strontium scandium zirconium nitride (SrScZrN₃) (Imm2)
functional: PET-MAD, harmonic, on a structure that the potential relaxed and DFT didn't
MLIP-predicted lowest ω_opt(Γ) (< 0 if imaginary): 77 cm-1
highest Γ-point phonon frequency without LO-TO splitting (machine-learning potential): 656 cm-1
phonon ω_min over cell-doubling q (ML potential, < 0 if imaginary): 58 cm-1
wavenumber of the largest imaginary mode from a machine-learned force field (written as negative, 0 if absent): 0 cm-1
highest phonon frequency from a machine-learned interatomic potential: 772 cm-1
average phonon frequency from a machine-learning interatomic potential: 321 cm-1

NdHfAl2 (P-3m1)
functional: r²SCAN
ρ: 7.17 g/cm³
energy relative to competing phases: 44 meV atom⁻¹
DOS at the Fermi level: 0.59 per eV per atom

Ag₄TeO₅ (P1̄)
functional: r²SCAN
shear modulus μ: 15 GPa
Young modulus: 41 GPa

Ca2TeBr2 (P-3m1)
functional: r2SCAN+rVV10
enthalpy of formation: -2.14 eV/atom

La3Ni4 (Cmcm)
functional: r²SCAN
ρ: 7.71 g/cm³
energy relative to competing phases: 5 meV atom⁻¹
cohesive energy: 4.61 eV/atom
DOS at the Fermi level: 0.70 per eV per atom

B₂O₃-I
functional: r2SCANh
calculated band-gap energy: 8.37 eV
measured: band gap 9.0 eV (α, hexagonal)

nickel palladium oxide (NiPdO₃) (C2/m)
functional: r2SCAN+U
maximum atomic magnetic moment μ_max: 1.68 μB
magnetization: 0.00 T
energy of the lowest non-ferromagnetic order relative to the ferromagnetic state: -18.8 meV per magnetic atom

FePdAl2 (Pm-3m)
functional: r²SCAN
enthalpy of formation: -0.56 eV/atom

GeVO₄ (P1̄)
functional: r2SCAN+U
magnetic moment per atom: 0.00 Bohr magnetons per atom

lanthanum titanium gold oxide (La₂TiAu₄O₂) (I4/mmm)
functional: r2SCAN+rVV10
ρ: 11.93 g/cm³
energy relative to competing phases: 65 meV atom⁻¹
cohesive energy: 5.55 eV/atom
DOS at the Fermi level: 0.44 per eV per atom

Ca2MgS3 (P-3m1)
functional: the RPA on formation and cohesion (on r2SCAN's orbitals)
RPA-calculated E_form: -2.19 eV/atom
cohesive energy in the random-phase approximation: 4.31 eV/atom

copper gallium aluminum oxide (CuGaAl₂O₅) (Pmn2₁)
functional: r²SCAN
average volume per atom: 9.9 Å³/atom